Computed values

We ran r2SCAN+rVV10 on a surface O atom (bonded to 3 Zn, and to Sn of the adsorbate; level with the adsorbate-free surface's top heavy atom) beside the adsorbed product of the step O-H* + SnMe4 → O-SnMe3* + CH4 on hydroxylated wurtzite ZnO(0001), with 5.6 bridging OH per nm² (coverage 0.92 per nm²) (remark: the slab has an unscreened polarization field; the product may have lower forms) and found that its minimum bond distance r_min(O–Zn) is 2.11 Å, its longest O–Zn bond length is 2.21 Å and its substrate–adsorbate bond distance d(O–Sn) is 1.97 Å.